DFT results

[LDA] Ni₂Fe₄TiHf₅ (space group I4/mmm) (remark: doubtful: it includes the strain energy of another functional's geometry): energy of mixing from Hf3Fe2Ni and Ti3Fe2Ni in the P4/mmm structure = 8.401 meV/atom
[AM05] Ni₂Fe₄Ti₅Hf (space group I4/mmm) (remark: doubtful: it includes the strain energy of another functional's geometry): energy of mixing from Hf3Fe2Ni and Ti3Fe2Ni in the P4/mmm structure = 21.07 meV/atom